First-principles data

Compound, Symmetry, Theory, Effective mass of electrons [m_e]
RuIn3, P42/mnm, rSCAN, 0.70